Calculated properties

Task: estimate the rev-vdW-DF2 result for the platinum (111) surface with adsorbed NH2 (A = 1.29 nm²) (remark: the surface itself rearranges; at best metastable in rev-vdW-DF2).
Answer: average formation energy per adsorbed species at 14.0 per square nanometre, relative to NH3 and H2 in the gas phase 0.69 eV

Q: What does optB88-vdW//rev-vdW-DF2 give for atomic O adsorbed on Ni-terminated δ-Ni2Si(100) (axes b < a < c) (A = 1.05 nm²) (remark: not checked against measurements)?
A: The mean reaction energy per adsorbate for forming the adlayer from O2(g), at 1.0 nm⁻² is -2.74 eV, the mean reaction energy per adsorbate for forming the adlayer from O2(g), at 3.8 nm⁻² is -2.72 eV and the mean reaction energy per adsorbate for forming the adlayer from O2(g), at 5.7 nm⁻² is -2.62 eV.

Task: estimate the optB88-vdW//rev-vdW-DF2 result for an adlayer of CH on Al/Sc-terminated Al3Sc(111) (1.16 nm² cell) (remark: not checked against measurements; the surface itself rearranges; may be far too high, as forms that rebuild the surface were set aside).
Answer: average formation energy per adsorbed species at 8.6 per square nanometre, relative to CH4 and H2 in the gas phase 1.09 eV and average formation energy per adsorbed species at 9.5 per square nanometre, relative to CH4 and H2 in the gas phase 1.10 eV

Task: estimate the r2SCAN+rVV10//rev-vdW-DF2 result for an adlayer of NH2 on Ni/Si-terminated NiSi(010) (axes b < a < c) (1.16 nm² cell) (remark: not checked against measurements; at best metastable in rev-vdW-DF2; lies above a mixture of thinner and denser layers in rev-vdW-DF2).
Answer: average formation energy per adsorbed species at 8.7 per square nanometre, relative to NH3 and H2 in the gas phase -0.73 eV

Q: What does RPBE//rev-vdW-DF2 give for an atomic C adlayer on Mo/N-terminated β-Mo2N(001) (A = 1.08 nm²) (remark: not checked against measurements; the surface itself rearranges; may be far too high, as forms that rebuild the surface were set aside)?
A: The average formation energy per adsorbed species at 8.3 per square nanometre, relative to CH4 and H2 in the gas phase is 1.57 eV, the average formation energy per adsorbed species at 9.3 per square nanometre, relative to CH4 and H2 in the gas phase is 1.66 eV and the average formation energy per adsorbed species at 11.1 per square nanometre, relative to CH4 and H2 in the gas phase is 2.09 eV.

Task: estimate the optB88-vdW//rev-vdW-DF2 result for a layer of adsorbed NH on Si-terminated hexagonal MoSi2(10-11) (A = 1.07 nm²) (remark: not checked against measurements).
Answer: average formation energy per adsorbed species at 0.9 per square nanometre, relative to NH3 and H2 in the gas phase -0.73 eV, average formation energy per adsorbed species at 5.6 per square nanometre, relative to NH3 and H2 in the gas phase -0.73 eV, average formation energy per adsorbed species at 7.5 per square nanometre, relative to NH3 and H2 in the gas phase -0.72 eV, average formation energy per adsorbed species at 9.4 per square nanometre, relative to NH3 and H2 in the gas phase -0.70 eV and average formation energy per adsorbed species at 11.2 per square nanometre, relative to NH3 and H2 in the gas phase -0.63 eV

Task: estimate the r2SCAN+rVV10//rev-vdW-DF2 result for an adsorbate layer of CHC on Mo5Si3(110) with Si termination (A = 1.01 nm²) (remark: not checked against measurements; the surface itself rearranges; lies above a mixture of thinner and denser layers in rev-vdW-DF2).
Answer: average formation energy per adsorbed species at 6.0 per square nanometre, relative to CH4 and H2 in the gas phase 3.69 eV

Task: estimate the RPBE//rev-vdW-DF2 result for an adlayer of atomic C on Si-terminated PtSi(011) (axes b < a < c) (1.58 nm² cell) (remark: not checked against measurements).
Answer: average formation energy per adsorbed species at 0.6 per square nanometre, relative to CH4 and H2 in the gas phase 3.60 eV, average formation energy per adsorbed species at 2.5 per square nanometre, relative to CH4 and H2 in the gas phase 3.37 eV and average formation energy per adsorbed species at 5.1 per square nanometre, relative to CH4 and H2 in the gas phase 3.34 eV

Task: estimate the rev-vdW-DF2 result for C adlayer on the mixed Al/Ni-terminated NiAl(110) surface (A = 0.94 nm²) (remark: not checked against measurements; the surface itself rearranges).
Answer: average formation energy per adsorbed species at 6.4 per square nanometre, relative to CH4 and H2 in the gas phase 2.69 eV and average formation energy per adsorbed species at 8.5 per square nanometre, relative to CH4 and H2 in the gas phase 2.78 eV

Task: estimate the RPBE//rev-vdW-DF2 result for I adlayer on the mixed Hf/N-terminated HfN(100) surface (A = 1.03 nm²) (remark: not checked against measurements; lies above a mixture of thinner and denser layers in rev-vdW-DF2; the program warned about an electronic state).
Answer: mean reaction energy per adsorbate for forming the adlayer from I2(g), at 6.8 nm⁻² -1.53 eV

Q: What does rev-vdW-DF2 give for an adlayer of atomic O on Si-terminated TaSi2(10-12) (1.53 nm² cell) (remark: not checked against measurements)?
A: The mean reaction energy per adsorbate for forming the adlayer from O2(g), at 0.7 nm⁻² is -3.91 eV and the mean reaction energy per adsorbate for forming the adlayer from O2(g), at 2.0 nm⁻² is -3.89 eV.

Q: What does optB88-vdW//rev-vdW-DF2 give for Cp/Rh(211) (A = 1.78 nm²) (remark: not checked against measurements; a forced packing, past saturation)?
A: The average formation energy per adsorbed species at 5.1 per square nanometre, relative to CH4 and H2 in the gas phase is 5.11 eV.

Task: estimate the rev-vdW-DF2 result for the CN adsorbate layer on the Si termination of TiSi(210) (axis convention b < c < a) (A = 0.97 nm²) (remark: not checked against measurements).
Answer: Ē_f per adsorbate (θ = 1.0 nm⁻², zero of energy: CH4(g), NH3(g), H2(g)) 1.91 eV, Ē_f per adsorbate (θ = 2.1 nm⁻², zero of energy: CH4(g), NH3(g), H2(g)) 1.98 eV, Ē_f per adsorbate (θ = 3.1 nm⁻², zero of energy: CH4(g), NH3(g), H2(g)) 2.14 eV, Ē_f per adsorbate (θ = 4.1 nm⁻², zero of energy: CH4(g), NH3(g), H2(g)) 2.24 eV, Ē_f per adsorbate (θ = 6.2 nm⁻², zero of energy: CH4(g), NH3(g), H2(g)) 2.41 eV and Ē_f per adsorbate (θ = 8.2 nm⁻², zero of energy: CH4(g), NH3(g), H2(g)) 2.57 eV

Q: What does RPBE//rev-vdW-DF2 give for the molybdenum (111) surface with adsorbed (CH3)3CN (A = 1.2 nm²) (remark: not checked against measurements)?
A: The Ē_f per adsorbate (θ = 0.8 nm⁻², zero of energy: CH4(g), NH3(g), H2(g)) is 3.45 eV, the Ē_f per adsorbate (θ = 1.7 nm⁻², zero of energy: CH4(g), NH3(g), H2(g)) is 3.23 eV, the Ē_f per adsorbate (θ = 2.5 nm⁻², zero of energy: CH4(g), NH3(g), H2(g)) is 3.58 eV, the Ē_f per adsorbate (θ = 3.3 nm⁻², zero of energy: CH4(g), NH3(g), H2(g)) is 3.65 eV and the Ē_f per adsorbate (θ = 4.2 nm⁻², zero of energy: CH4(g), NH3(g), H2(g)) is 4.16 eV.

Task: estimate the RPBE//rev-vdW-DF2 result for the tungsten (110) surface with adsorbed Al(CH3) (A = 1.14 nm²) (remark: not checked against measurements; lies above a mixture of thinner and denser layers in rev-vdW-DF2).
Answer: average formation energy per adsorbed species at 3.5 per square nanometre, referred to solid aluminum and the gases CH4 and H2 -0.59 eV

Q: What does r2SCAN+rVV10//rev-vdW-DF2 give for an adlayer of atomic F on Co/Si-terminated CoSi(100) (1.17 nm² cell) (remark: not checked against measurements; the surface itself rearranges; at best metastable in rev-vdW-DF2; the energy of spin polarization is rev-vdW-DF2's; the slab's lower magnetic state isn't used)?
A: The mean reaction energy per adsorbate for forming the adlayer from F2(g), at 7.7 nm⁻² is -3.69 eV.

Q: What does rev-vdW-DF2 give for an adlayer of RuCp on Al-terminated RuAl(100) (A = 1.61 nm²) (remark: not checked against measurements; the program warned about an electronic state)?
A: The average formation energy per adsorbed species at 4.3 per square nanometre, referred to solid ruthenium and the gases CH4 and H2 is 5.39 eV.

Task: estimate the RPBE//rev-vdW-DF2 result for the iridium (211) surface with adsorbed CH2CHCH2 (A = 1.09 nm²) (remark: a forced packing, past saturation).
Answer: average formation energy per adsorbed species at 6.4 per square nanometre, relative to CH4 and H2 in the gas phase 3.90 eV and average formation energy per adsorbed species at 7.3 per square nanometre, relative to CH4 and H2 in the gas phase 4.14 eV

Q: What does rev-vdW-DF2 give for an adlayer of atomic Si on Si-terminated HfSi(210) (axes b < c < a) (A = 1.07 nm²) (remark: not checked against measurements)?
A: The average formation energy per adsorbed species at 0.9 per square nanometre, relative to SiH4 and H2 in the gas phase is -0.09 eV, the average formation energy per adsorbed species at 15.0 per square nanometre, relative to SiH4 and H2 in the gas phase is -0.31 eV, the average formation energy per adsorbed species at 16.8 per square nanometre, relative to SiH4 and H2 in the gas phase is -0.18 eV and the average formation energy per adsorbed species at 18.7 per square nanometre, relative to SiH4 and H2 in the gas phase is -0.06 eV.

Task: estimate the r2SCAN+rVV10//rev-vdW-DF2 result for I adlayer on the mixed Co/Si-terminated CoSi2(110) surface (A = 1.21 nm²) (remark: not checked against measurements).
Answer: mean reaction energy per adsorbate for forming the adlayer from I2(g), at 0.8 nm⁻² -1.75 eV, mean reaction energy per adsorbate for forming the adlayer from I2(g), at 1.6 nm⁻² -1.72 eV, mean reaction energy per adsorbate for forming the adlayer from I2(g), at 2.5 nm⁻² -1.75 eV, mean reaction energy per adsorbate for forming the adlayer from I2(g), at 3.3 nm⁻² -1.74 eV, mean reaction energy per adsorbate for forming the adlayer from I2(g), at 4.1 nm⁻² -1.74 eV and mean reaction energy per adsorbate for forming the adlayer from I2(g), at 4.9 nm⁻² -1.72 eV

Q: What does optB88-vdW//rev-vdW-DF2 give for the nickel (111) surface with adsorbed CH (A = 0.85 nm²) (remark: not checked against measurements)?
A: The average formation energy per adsorbed species at 1.2 per square nanometre, relative to CH4 and H2 in the gas phase is 1.03 eV, the average formation energy per adsorbed species at 4.7 per square nanometre, relative to CH4 and H2 in the gas phase is 1.02 eV, the average formation energy per adsorbed species at 7.1 per square nanometre, relative to CH4 and H2 in the gas phase is 1.09 eV, the average formation energy per adsorbed species at 9.4 per square nanometre, relative to CH4 and H2 in the gas phase is 1.16 eV, the average formation energy per adsorbed species at 10.6 per square nanometre, relative to CH4 and H2 in the gas phase is 1.27 eV and the average formation energy per adsorbed species at 11.8 per square nanometre, relative to CH4 and H2 in the gas phase is 1.36 eV.

Task: estimate the optB88-vdW//rev-vdW-DF2 result for an overlayer of SiH species on the ZrSi2(021) slab terminated by Si atoms (bulk axes c < a < b) (A = 0.92 nm²) (remark: not checked against measurements; the surface itself rearranges).
Answer: average formation energy per adsorbed species at 13.1 per square nanometre, relative to SiH4 and H2 in the gas phase -0.15 eV and average formation energy per adsorbed species at 14.2 per square nanometre, relative to SiH4 and H2 in the gas phase -0.02 eV

Task: estimate the rev-vdW-DF2 result for an adlayer of atomic Al on Co(0001) (0.85 nm² cell) (remark: not checked against measurements; lies above a mixture of thinner and denser layers in rev-vdW-DF2).
Answer: mean energy of formation per adsorbate from Al(s) at 4.7 per nm² -0.55 eV, mean energy of formation per adsorbate from Al(s) at 7.1 per nm² -0.68 eV and mean energy of formation per adsorbate from Al(s) at 16.5 per nm² -0.51 eV

Q: What does RPBE//rev-vdW-DF2 give for CN adsorbed on Al-terminated γ-TiAl(110) (A = 1.37 nm²) (remark: not checked against measurements; the surface itself rearranges; lies above a mixture of thinner and denser layers in rev-vdW-DF2; may be far too high, as forms that rebuild the surface were set aside)?
A: The Ē_f per adsorbate (θ = 11.7 nm⁻², zero of energy: CH4(g), NH3(g), H2(g)) is 2.35 eV.

Task: estimate the RPBE//rev-vdW-DF2 result for the ruthenium (0001) surface with adsorbed SiCl (A = 1.02 nm²) (remark: at best metastable in rev-vdW-DF2; a forced packing, past saturation).
Answer: Ē_f per adsorbate (θ = 15.7 nm⁻², zero of energy: SiH4(g), HCl(g), H2(g)) 0.78 eV

Task: estimate the r2SCAN+rVV10//rev-vdW-DF2 result for Al(CH3) adsorbed on Al/Ir-terminated IrAl(110) (A = 1.02 nm²) (remark: not checked against measurements).
Answer: average formation energy per adsorbed species at 1.0 per square nanometre, referred to solid aluminum and the gases CH4 and H2 -1.43 eV, average formation energy per adsorbed species at 2.9 per square nanometre, referred to solid aluminum and the gases CH4 and H2 -1.42 eV, average formation energy per adsorbed species at 3.9 per square nanometre, referred to solid aluminum and the gases CH4 and H2 -1.35 eV, average formation energy per adsorbed species at 5.9 per square nanometre, referred to solid aluminum and the gases CH4 and H2 -1.32 eV, average formation energy per adsorbed species at 6.8 per square nanometre, referred to solid aluminum and the gases CH4 and H2 -1.21 eV and average formation energy per adsorbed species at 7.8 per square nanometre, referred to solid aluminum and the gases CH4 and H2 -1.05 eV

Q: What does RPBE//rev-vdW-DF2 give for an adsorbate layer of CH on Al3Ti(110) with Al termination (A = 1.4 nm²) (remark: not checked against measurements; the surface itself rearranges)?
A: The average formation energy per adsorbed species at 8.6 per square nanometre, relative to CH4 and H2 in the gas phase is 1.94 eV.

Task: estimate the rev-vdW-DF2 result for adsorbed OH on the Ru/Si-terminated (110) surface of CsCl-type RuSi (A = 0.97 nm²) (remark: not checked against measurements).
Answer: average formation energy per adsorbed species at 1.0 per square nanometre, relative to H2O and H2 in the gas phase -0.40 eV, average formation energy per adsorbed species at 4.1 per square nanometre, relative to H2O and H2 in the gas phase -0.46 eV, average formation energy per adsorbed species at 6.2 per square nanometre, relative to H2O and H2 in the gas phase -0.47 eV, average formation energy per adsorbed species at 8.2 per square nanometre, relative to H2O and H2 in the gas phase -0.48 eV and average formation energy per adsorbed species at 10.3 per square nanometre, relative to H2O and H2 in the gas phase -0.43 eV

Q: What does RPBE//rev-vdW-DF2 give for H-adsorbed RhSi(011) (MnP-type, Si-terminated, axes b < a < c) (A = 1.58 nm²) (remark: not checked against measurements; lies above a mixture of thinner and denser layers in rev-vdW-DF2)?
A: The mean reaction energy per adsorbate for forming the adlayer from H2(g), at 2.5 nm⁻² is -0.20 eV and the mean reaction energy per adsorbate for forming the adlayer from H2(g), at 5.1 nm⁻² is -0.20 eV.

Q: What does optB88-vdW//rev-vdW-DF2 give for an adlayer of dmap on Cu(111) (1.41 nm² cell, dmap: 1-dimethylamino-2-propoxide) (remark: not checked against measurements; the surface itself rearranges; a forced packing, past saturation)?
A: The adsorbate formation energy, averaged over the adlayer at 5.7/nm², with respect to CH4(g), H2O(g), NH3(g) and H2(g) is 5.26 eV.

Task: estimate the optB88-vdW//rev-vdW-DF2 result for an adlayer of CH3C on Si-terminated NiSi2(111) (1.15 nm² cell) (remark: not checked against measurements; the surface itself rearranges).
Answer: average formation energy per adsorbed species at 4.3 per square nanometre, relative to CH4 and H2 in the gas phase 2.29 eV, average formation energy per adsorbed species at 5.2 per square nanometre, relative to CH4 and H2 in the gas phase 2.25 eV, average formation energy per adsorbed species at 6.1 per square nanometre, relative to CH4 and H2 in the gas phase 2.23 eV, average formation energy per adsorbed species at 6.9 per square nanometre, relative to CH4 and H2 in the gas phase 2.28 eV, average formation energy per adsorbed species at 7.8 per square nanometre, relative to CH4 and H2 in the gas phase 2.35 eV and average formation energy per adsorbed species at 8.7 per square nanometre, relative to CH4 and H2 in the gas phase 2.49 eV

Q: What does rev-vdW-DF2 give for an adsorbate layer of N(CH3)2 on NbSi2(10-12) with Si termination (A = 1.53 nm²) (remark: not checked against measurements)?
A: The Ē_f per adsorbate (θ = 0.7 nm⁻², zero of energy: CH4(g), NH3(g), H2(g)) is 0.54 eV, the Ē_f per adsorbate (θ = 2.0 nm⁻², zero of energy: CH4(g), NH3(g), H2(g)) is 0.58 eV, the Ē_f per adsorbate (θ = 3.3 nm⁻², zero of energy: CH4(g), NH3(g), H2(g)) is 0.86 eV and the Ē_f per adsorbate (θ = 3.9 nm⁻², zero of energy: CH4(g), NH3(g), H2(g)) is 0.94 eV.